As incorporated on the P sublattice (site 1 of 2) in La$_{5}$P$_{4}$S (C2/m) (1 in 12) was studied in HSE, where its substitution energy E$_{sub}$ equals 0.0 eV.

Pb incorporated on the As sublattice (5-fold site) in PdIrLaAs$_{2}$ (P4/nmm) (1 in 16) was studied in GGA-PBEsol, where its substitution energy E$_{sub}$ equals 1.3 eV.

Te incorporated on the Cl sublattice in RhKRb$_{2}$Cl$_{6}$ (P$\bar{3}$m1) (1 in 18) was studied in GGA-PBEsol, where its substitution energy E$_{sub}$ equals 2.7 eV.

Within r²SCAN, S incorporated on the P sublattice (site 2 of 3) in In$_{6}$N$_{2}$P$_{3}$Sb (Pm) (1 in 6) is found to have a substitution energy E$_{sub}$ of -0.7 eV.

Within optB88-vdW, Zr incorporated on the Ta sublattice (site 1 of 2) in Ir$_{3}$Ta (R$\bar{3}$m) (1 in 12) (remark: doubtful: it includes the strain energy of another functional's geometry) is found to have a substitution energy E$_{sub}$ of -0.2 eV.

Within r2SCAN+rVV10, Ir substituting for V in ilmenite-type CuVO3 (R-3) (1 in 8) is found to have a substitution energy E$_{sub}$ of 6.5 eV.

Mg incorporated on the Al sublattice (site 6 of 6) in Al$_{6}$Ga$_{2}$N$_{7}$P (P3m1) (1 in 18) was studied in r²SCAN, where its substitution energy E$_{sub}$ equals 0.1 eV.

Within optB86b-vdW, Mn incorporated on the Zr sublattice in ZrTe (P$\bar{6}$m2) (1 in 18) (remark: doubtful: it includes the strain energy of another functional's geometry) is found to have a substitution energy E$_{sub}$ of 2.6 eV.

Mn substituting for Al in B2 CoAl (Pm-3m) (1 in 16) was studied in MS-PBEl (remark: doubtful: it includes the strain energy of another functional's geometry), where its substitution energy E$_{sub}$ equals 0.9 eV.

Within PET-OMAD-S (machine-learned potential), Ga incorporated on the Cd sublattice (site 2 of 2) in Cd$_{3}$Pb$_{4}$SeTe$_{6}$ (P$\bar{1}$) (1 in 6) is found to have a substitution energy E$_{sub}$ of 0.3 eV.

Within rSCAN, Ca incorporated on the Na sublattice in Ta$_{2}$NaKO$_{6}$ (Fm$\bar{3}$m) (1 in 4) (remark: doubtful: it includes the strain energy of another functional's geometry) is found to have a substitution energy E$_{sub}$ of -1.8 eV.

Within r²SCAN, S incorporated on the O sublattice in Cu$_{2}$SrO$_{2}$ (I4$_{1}$/amd) (1 in 20) is found to have a substitution energy E$_{sub}$ of 1.7 eV.